First-principles data

According to AM05, Ta2W2Mo3P7 in #156 has a DOS near EF (about ±0.4 eV) of 0.356 states/eV per atom. According to PBEsol, Zr substituting for Ti (site 1 of 3) in HfTi5N5 in #12 (20% Zr-doped) has a DOS near EF (about ±0.4 eV) of 0.427 states/eV per atom. At the vdW-DF3-opt1 level, Hf4NbC2N3 in Cm shows a DOS near EF (about ±0.2 eV) of 0.290 states/eV per atom. At the MACE-MPA-0 (machine-learned potential) level, Ca2Ir4ZnGa3 in P-4m2 shows a formation energy from the elements of -0.5 eV/atom. According to r²SCAN, W substituting for vanadium in MgV2O4 in #141 (site fraction 1/8) has a spin polarization near EF of 26.66 %, a total magnetization of the cell of 3.53 Bohr magnetons and a largest atomic spin magnetic moment of 1.876 Bohr magnetons. According to r²SCAN, the WPt4Cu3(1 0 0) surface in #139 (7.8 Å thick film) has a nearest-neighbor distance averaged over all atoms of 2.595 Å, a slab thickness d between the centres of the outermost atoms of 6.052 Å and a minimum interatomic distance of 2.541 Å. At the EV93 level, CaAl2O4 (monocalcium aluminate) in #11 shows a calculated largest gap near EF of 5.613 eV and a calculated occupied-unoccupied gap of 5.613 eV. At the mBEEF level, a (100) film of Ca2Pd2Cu (thickness ≈ 7 Å, indices referred to the ordered cell, Ba substituted for the outermost Ca) shows a workfunction of 2.5 eV.